Computed values

DFT-LDA predicts that VMo2 in P2_1/m, monoclinic (remark: doubtful: it includes the strain energy of another functional's geometry) has an enthalpy of formation of -0.1 eV/atom.

DFT (PBEsol) gives RbBS3 in P21/c an enthalpy of formation of -0.8 eV/atom.

r2SCAN+SOC gives PdAg3 in Pmmn an enthalpy of formation of -0.1 eV/atom.

r2SCAN meta-GGA predicts that HfTi5N5 in C2/m, monoclinic has an enthalpy of formation of -1.8 eV/atom.

PET-OMAD-S (machine-learned potential) predicts that Ge2Si7C in R3m, rhombohedral has an enthalpy of formation of 0.2 eV/atom.

DFT (PBEsol) gives MgZn3Te4 in P3m1, trigonal an enthalpy of formation of -0.5 eV/atom.

HSE06 hybrid DFT predicts that CaY3 in P-6m2, hexagonal (remark: doubtful: it includes the strain energy of another functional's geometry) has an enthalpy of formation of 0.0 eV/atom.

TM predicts that Sc3BiS6 in P21/m (remark: doubtful: it includes the strain energy of another functional's geometry) has an enthalpy of formation of -1.6 eV/atom.